{"compound": "As2Cl4F6", "space_group": "P4/n, #85", "method": "r²SCAN+D4", "volumetric mass density [g/cc]": 2.95, "decomposition energy (negative if stable) [meV per atom]": -74}
{"compound": "Hf2IrGe", "space_group": "Cmc21", "method": "r²SCAN", "volumetric mass density [g/cc]": 14.01, "decomposition energy (negative if stable) [meV per atom]": 14, "cohesive energy (E_coh) [eV per atom]": 6.83, "density of states at the Fermi energy [per eV per atom]": 0.32}
{"compound": "MnNaSe2", "space_group": "C2/m, #12", "method": "r²SCAN", "volumetric mass density [g/cc]": 4.53, "decomposition energy (negative if stable) [meV per atom]": -14, "cohesive energy (E_coh) [eV per atom]": 3.35}
{"compound": "rhombohedral FeF3", "method": "r²SCAN", "volumetric mass density [g/cc]": 3.65, "decomposition energy (negative if stable) [meV per atom]": -258, "cohesive energy (E_coh) [eV per atom]": 4.45, "observed": "density 3.52 g/cm³ (293 K), cohesive energy 4.25 eV per atom (heats of formation)"}
{"compound": "NiCo2Ce", "space_group": "R-3m, #166", "method": "r²SCAN", "volumetric mass density [g/cc]": 9.08, "decomposition energy (negative if stable) [meV per atom]": 16, "cohesive energy (E_coh) [eV per atom]": 4.70, "density of states at the Fermi energy [per eV per atom]": 0.81}
{"compound": "Co2Y3Si3", "space_group": "Cmcm, #63", "system": "nonmagnetic calculation", "method": "r²SCAN", "volumetric mass density [g/cc]": 5.38, "cohesive energy (E_coh) [eV per atom]": 5.18, "density of states at the Fermi energy [per eV per atom]": 0.62}
{"compound": "Bi3Te2S", "space_group": "P-3m1, #164", "method": "vdW-DF-cx", "volumetric mass density [g/cc]": 8.06, "decomposition energy (negative if stable) [meV per atom]": 12, "density of states at the Fermi energy [per eV per atom]": 0.04, "observed": "density 8.13 g/cm³ (sulphotsumoite, calculated from cell, X-ray)"}
{"compound": "BeZn2Cs2Se4", "space_group": "C222, #21", "method": "r²SCAN+rVV10", "volumetric mass density [g/cc]": 4.92, "decomposition energy (negative if stable) [meV per atom]": 18, "cohesive energy (E_coh) [eV per atom]": 3.28}
{"compound": "SrTiF4", "space_group": "I41/amd", "method": "r²SCAN", "volumetric mass density [g/cc]": 4.31, "decomposition energy (negative if stable) [meV per atom]": 98, "cohesive energy (E_coh) [eV per atom]": 5.34}
{"compound": "Co2FeTa", "space_group": "P4/mmm, #123", "method": "r²SCAN", "volumetric mass density [g/cc]": 11.33, "decomposition energy (negative if stable) [meV per atom]": 53, "cohesive energy (E_coh) [eV per atom]": 5.68, "density of states at the Fermi energy [per eV per atom]": 0.43}
{"compound": "TlF2", "space_group": "C2/c, #15", "method": "r²SCAN+rVV10", "volumetric mass density [g/cc]": 7.71, "cohesive energy (E_coh) [eV per atom]": 3.38}
{"compound": "Ga6Ni3Co2", "space_group": "P4/mmm, #123", "method": "r²SCAN", "volumetric mass density [g/cc]": 8.49, "cohesive energy (E_coh) [eV per atom]": 3.97, "density of states at the Fermi energy [per eV per atom]": 0.298}
{"compound": "PtRbCs", "space_group": "Pnma, #62", "method": "r²SCAN", "volumetric mass density [g/cc]": 6.04, "decomposition energy (negative if stable) [meV per atom]": 66, "cohesive energy (E_coh) [eV per atom]": 2.45}
{"compound": "NbKB2O6", "space_group": "P1, #1", "method": "r²SCAN+rVV10", "volumetric mass density [g/cc]": 3.04, "cohesive energy (E_coh) [eV per atom]": 6.44}
{"compound": "MgF2", "space_group": "I4/m, #87", "method": "r²SCAN", "volumetric mass density [g/cc]": 2.57, "cohesive energy (E_coh) [eV per atom]": 4.93, "observed": "MgF2 (P42/mnm): density 3.18 g/cm³ (Irtran-1), cohesive energy 5.08 eV per atom"}
{"compound": "Ca4LaO10B3", "space_group": "Cm, #8", "method": "r²SCAN", "volumetric mass density [g/cc]": 3.51, "decomposition energy (negative if stable) [meV per atom]": 1, "cohesive energy (E_coh) [eV per atom]": 6.51}